Task: estimate the rev-vdW-DF2 result for cyclo[CH(CH(CH3)2)CH2CH2CH(CH3)CH2CH2] adsorbed on Ru(0001) (remark: this method missed its lab check).
Answer: adsorption energy (negative if bound) -1.10 eV and formation energy (against CH4(g) and H2(g)) 5.13 eV

Q: What does PBE0-D3(BJ)/SMD//B3LYP-D4 give for the aqueous cleavage of the Si-H bond of Si(NH2)3-H (a cluster model of hydrogen-rich nitride or polysilazane) by water (extra explicit H2O: 3, medium: pure water, mechanism: associative) (remark: this method missed its lab check)?
A: The Gibbs energy of the third intermediate relative to the separated reactants (with the bond broken and a new group on the center, 25 °C) is -12.3 kJ/mol, the Gibbs energy of the fourth transition state relative to the separated reactants (H transfer, 25 °C) is -6.3 kJ/mol and the Gibbs energy of the product complex relative to the separated reactants (25 °C) is -96.1 kJ/mol.

Task: estimate the transition-state theory on r2SCAN+rVV10 result for the reaction O-H* + HfCp(NMe2)3 → O-Hf(C5H5)(NMe2)2* + HNMe2 (HfCp(NMe2)3 = (cyclopentadienyl)tris(dimethylamido)hafnium) at a full inhibitor layer of pivalic acid (bound by tBuCOOH + OH* → C5H9O2* + H2O; 3.3 per nm²) on amorphous HfO<sub>2</sub> with 6.7 OH/nm² (1.19 nm² periodic slab, gas held at 10 Pa) (remark: not checked against measurements; a surface atom is drawn up, over an unknown barrier; an unconfirmed saddle; one patch of a glass that a learned potential made; with estimated vibrations).
Answer: log10 of the net rate per site in s⁻¹, ignoring competing reactions (150 °C) -31.8, log10 of the net rate per site in s⁻¹, ignoring competing reactions (250 °C) -27.1 and log10 of the net rate per site in s⁻¹, ignoring competing reactions (350 °C) -23.9

Q: What does rev-vdW-DF2 give for a 3-layer stack of GaS in AbbA BccB CaaC stacking (sites lettered from the bottom, anions in capitals) (remark: not checked against measurements)?
A: The valence band maximum relative to the vacuum above is -6.010 eV and the conduction band minimum relative to the vacuum above is -4.162 eV.

Task: estimate the G0W0@r2SCAN + r2SCAN relaxation energies result for Sb on Dy's site in Dy2O3 in Ia-3 (on the 8a site with 6 O neighbours at a mean 2.28 Å) (remark: the host's gap may be too narrow; not converged with the cell's size; not checked against measurements; 4f levels left out).
Answer: transition level above valence band (+2/0) 3.32 eV and transition level above valence band (0/-2) 4.75 eV

Q: What does r2SCAN+rVV10 give for an unsupported 5-cation-layer ZrO<sub>2</sub> (111) slab cleaved from the centrosymmetric orthorhombic Pbcn phase (2 O replaced with 2 NH per face per 48 Å² surface unit cell, indices based on a 5.0 × 5.6 × 5.2 Å unit cell) (remark: not checked against measurements; the Pbcn crystal isn't quite a minimum; it may have no barrier to the lower form; only metastable)?
A: The spacing between cation layers 1 and 2 (counted from the surface, mean of both faces) is 2.917 Å and the spacing between cation layers 2 and 3 (counted from the surface, mean of both faces) is 3.064 Å.

Q: What does DFT (r2SCAN) give for H at the Cu(111)/Ta-terminated rock-salt TaN(111) coincidence interface (area per solute 0.72 nm², supercell with 13:9 surface cells, rotation angle 13.9°, in-plane strains in TaN of -2.3% and -2.3%) (remark: not checked against measurements; an idealized interface, with no sites tried inside the TaN; the partner has distorted; the conductor would break within itself first)?
A: The free-surface segregation energy from an interstitial site in bulk Cu (negative if bound) (solute on the Cu fracture surface) is -0.79 eV.

Task: estimate the r2SCAN+rVV10 result for PCl<sub>3</sub> on the Si(100)-(2×1):H surface, one H on every dimer atom (coverage 0.85 per nm², reacted: split into PCl2 (on Si) and Cl (on Si), 1 P-Cl bond opened) (remark: not checked against measurements; other products may be lower).
Answer: reactive adsorption energy from the gas (negative if exothermic) -0.98 eV

Task: estimate the r2SCAN+rVV10 result for 1T-TiS<sub>2</sub> monolayer, free-standing, with one top-side S point vacancy and one Sb atom (adsorbed from above, 47-atom sheet supercell).
Answer: work function (on the atom's side) 5.40 eV

Q: What does r2SCAN ΔSCF on r2SCAN+rVV10 geometries give for a surface O atom (bonded to H and Si, and to Hf of the adsorbate; 0.1 Å below the adsorbate-free surface's top heavy atom) beside the adsorbed product of the step La-O-H* + HfCl4 → La-O-HfCl3* + HCl (earlier: LaCp3 binds at O-H and loses Cp as CpH, then H2O replaces the grafted group's Cp with OH, releasing CpH (twice)) on OH-terminated α-cristobalite SiO<sub>2</sub>(101) bearing 4.9 single Si–OH groups per square nanometer (adsorbate coverage of 0.61 per nm²) (remark: its lab check passed, but had no case like this; the product may have lower forms)?
A: The core-level O 1s binding energy (from the vacuum level of the adsorbate-free surface, calibrated to one measured line) is 539.43 eV, the core-level O 1s binding-energy shift (relative to the substrate's own line) is 1.46 eV, the initial-state part of the O 1s shift (relative to the substrate's own line) is 1.32 eV and the final-state (screening) part of the O 1s shift (relative to the substrate's own line) is 0.14 eV.

Task: estimate the scalar-relativistic CCSD(T) result for a neutral P atom interacting with a neutral Cr atom in vacuum (lowest state found, referenced to the free atoms) (remark: not checked against measurements).
Answer: interaction energy (2 Å apart) -1.811 eV

Task: estimate the B2GP-PLYP-D3(BJ)//ωB97X-D3(BJ) result for gaseous RuI(CO) (name: carbonyliodoruthenium) (remark: not checked against measurements; a ground state's spin is unsure; probably a little low, as the bonds to iodine come out too short).
Answer: vertical electron affinity 2.57 eV